Sr2Ir2GaSi in P4mm
functional: SCAN
average DOS within approximately ±0.4 eV of the Fermi level: 0.447 states/eV per atom

MnCo3Al4 in P4/mmm, (110) surface, 4.0 Å film
functional: HSEsol
magnetic moment: 1.02 Bohr magnetons per atom

Bi4Te4SeS in P2/m, No. 10
functional: GFN1-xTB (tight binding)
remark: doubtful: it relaxed to a cell whose proportions differ from the given one's by over 8%
bulk elastic modulus: 59 GPa

TiTa2NbC4 in P4mm, Mo substituting for Ta (site 1 of 2), 1 in 8
functional: DFT (LDA)
average DOS within approximately ±0.4 eV of the Fermi level: 0.326 states/eV per atom

europium cobalt ruthenium silicide (Eu2Co3RuSi4) in C222, No. 21
functional: DFT-PBEsol
magnetic moment: 1.36 Bohr magnetons per atom

(110) intermetallic La3Cu surface in P4/mmm, No. 123, 12.8-Å-thick slab
functional: DFT-HSE06
average DOS within approximately ±0.2 eV of the Fermi level: 1.059 states/eV per atom

Ag2Ba2SeTeF2 in P4mm, No. 99, neutral H interstitial, 32-atom host supercell
functional: DFT (LDA)
net spin magnetisation per cell: 1 μ_B
maximum site-projected spin moment: 0.119 μ_B

ScCuB in Cmcm, neutral B vacancy, 30-atom cell, from the pure elements
functional: DFT-r2SCAN
formation energy: 2.65 eV

HgIn4As4Se in R3m, (11-20) surface, 8.6 Å film
functional: DFT-r2SCAN
electron affinity χ: 4.12 eV

rubidium lithium cadmium sulfide (RbLiCdS2) in I-4m2, No. 119, Pd at the Li position, substituted fraction x = 1/5
functional: DFT-PBEsol
calculated largest gap near E_F: 1.547 eV
calculated gap between the highest occupied and lowest unoccupied levels: 0.054 eV

intermetallic Ta3Ir3RuAl in I4/mmm, No. 139
functional: DFT-PBEsol
average DOS within approximately ±0.4 eV of the Fermi level: 0.702 states/eV per atom

lead aluminum zirconium oxide (PbAl2ZrO6) in P-3m1, No. 164
functional: DFT-r2SCAN
formation energy: -2.73 eV per atom